Calculations on the second transition state in the aqueous oxidation of the Si-Si bond of SiF3-SiH(SiH3)2 (a cluster model of silicon) by peracetic acid (3 further explicit waters, etchant at 1 mol/L, multistep oxidation; at this point: 2 Si-O bonds form, Si-Si breaks and O-O breaks) with B3LYP-D4/C-PCM yield a Si–Si distance to the leaving group of 2.421 Å, an imaginary-mode frequency νi (magnitude) of 423 cm-1, a Si···O distance for the bond being formed of 2.844 Å and a ∠(incoming group···central atom–leaving group) of 105 deg.
With G0W0 from r2SCAN + r2SCAN+rVV10 relaxation energies, we obtain for the Nb_Sb defect in stibnite Sb₂S₃ (4c Wyckoff site, 5 S neighbors, mean distance 2.70 Å) (remark: less sure for a partly filled d or f shell; not converged with the cell's size; not checked against measurements) a (+/2+) defect level above the top of the valence band of 1.20 eV.
With PBEsol on HSE06 geometries, we obtain for the Cd_C defect in diamond (C) (charge 0, spin 1, about C3v symmetry, nucleus: C with 3 C at 1.48 to 1.50 Å and 1 Cd at 1.92 Å, with the most spin, mean of 3 alike) a ¹³C isotropic hyperfine parameter a_iso of 14.1 MHz, an axial component b of the carbon-13 hyperfine tensor (A∥ = a + 2b) of 20.1 MHz and a site spin magnetisation (Voronoi-cell integration) of 0.331 electrons.
With hybrid DFT (HSE06), we obtain for a nearest-neighbor S_O–Hᵢ pair in low quartz (SiO₂) (total magnetization (μB): 1 for q = 0, 0 for q = -1, metastable minimum for q = -1) (remark: one charge is never the lowest (negative U); such values missed their lab check) a Franck–Condon energy EFC in final charge state 0, from the ground-state geometry of initial charge state -1 of 2.31 eV and a Franck–Condon energy EFC in final charge state -1, from the ground-state geometry of initial charge state 0 of 2.77 eV.
Calculations on an N atom (bonded to 4 Ga at 1.93 to 1.97 Å; 3.2 Å from the defect's centre; 5.9 Å into the GaN from the interface at the N face (000-1) of GaN) at an N vacancy (charge -1; 6.0 Å into the GaN from the interface at the N face (000-1) of GaN) in a stack of GaN/Si₃N₄ heterostructure formed on the polar surfaces of GaN with r2SCAN ΔSCF on HSE06 geometries (remark: atoms' shifts narrowly missed their lab check; one small model of the interface) yield a N 1s chemical shift relative to the same atom in the absence of the defect of -0.62 eV.
Calculations on vacancy-mediated manganese diffusion in tetragonal Ru₂Al₃ [I4/mmm, No. 139] (on the Ru sublattice, in a pair with one Ru vacancy) with optB86b-vdW on r2SCAN geometries (remark: not checked against measurements; an upper bound; activation energies built on it missed their lab check) yield a migration barrier within the (001) plane of 3.11 eV, an upper bound on the migration barrier for three-dimensional diffusion of 5.88 eV and a highest saddle-point energy for solute jumps, relative to the most stable solute–vacancy pair of 2.38 eV.
Calculations on the NH₃-assisted hydrolysis of the Si–Si bond in the silicon cluster model SiF₃-SiH₃ in aqueous solution (1 M etchant, 3 more waters treated explicitly, associative channel) with ωB97M-V/SMD//B3LYP-D4 (remark: this method missed its lab check) yield a G_rel of the reactant complex (RC) at 25 °C, with the infinitely separated reactants set to zero of 24.9 kJ/mol, a Gibbs free energy of the first transition state (Si-O bond formation and 2 H transfers) relative to the separated reactants at 25 °C of 29.6 kJ/mol, a G_rel of the 1st intermediate (adduct, T = 25 °C, referenced to separated reactants) of -31.3 kJ/mol, a relative Gibbs energy of TS2 (Si-Si cleavage, 25 °C, separated reactants = 0) of 43.3 kJ/mol, a ΔG of the second intermediate vs. separated reactants (bond broken, new group bound to the center, 25 °C) of 31.3 kJ/mol and a Gibbs free energy of TS3 (2 H transfers) relative to the separated reactants at 25 °C of 33.6 kJ/mol.
Calculations on gaseous 1,3-C4F6 (name: hexafluoro-1,3-butadiene) with G0W0@ωB97X-D3(BJ)//ωB97X-D3(BJ) yield an EB of occupied level 7 (numbered from the HOMO, degenerate levels grouped) of 17.3 eV, an EB of occupied level 8 (numbered from the HOMO, degenerate levels grouped) of 18.6 eV, an EB of occupied level 9 (numbered from the HOMO, degenerate levels grouped) of 19.1 eV and an EB of occupied level 10 (numbered from the HOMO, degenerate levels grouped) of 19.5 eV.
Calculations on a Zn atom (bonded to 4 O; 2.71 Å from the defect) (the lower in coupling of 2 such) at an O vacancy (charge +2; the missing O was bonded to 1 Ga and 2 Zn; nearest metals Ga at 2.4 Å, Zn at 2.7 Å, Zn at 2.7 Å, Zn at 2.7 Å and Zn at 2.8 Å) in amorphous Ga-Zn oxide (Ga:Zn = 1:5) with LAK on r2SCAN geometries (remark: such values missed their lab check; a learned potential made the glass; the sign means little, as η is near 1) yield a C_Q(⁶⁷Zn) of 21.2 MHz.
With HSE06-D3(BJ)//r2SCAN+rVV10, we obtain for the reaction ScBr2* + F* + HBr(g) → ScBr3* + HF(g) at a top Sc atom (originally bonded to 6 F) on ScF3(100) at its sixfold site (1.62 nm² cell) (remark: not checked against measurements; a state may be metastable) a reaction energy of the ligand's uptake of 0.67 eV.
With DFT (r2SCAN), we obtain for an additional F atom in a-W₂C (average over simulation cells, zero-point energy not included) (remark: not checked against measurements; the glass itself settled at a site, which makes this unsure; a most stable site has a host atom moved to another place, and a lower one may have been missed; the search's rougher settings may have chosen the wrong site or path; a learned potential made the glass) an incorporation energy per atom at the most stable site (F₂ gas reference) of -2.09 eV.
With ωB97M-V//r2SCAN+rVV10, we obtain for the reaction Zr* + 4 F* + 2 HI(g) → ZrF2I2(g) + 2 HF(g) at the added Zr atom (originally bonded to 6 F) on β-ZrF₄(100) bearing one additional ZrF₄ unit (cell area 1.54 nm²) (remark: r2SCAN+rVV10 missed its lab check on which materials etch) an overall ΔE per removed atom of 2.76 eV.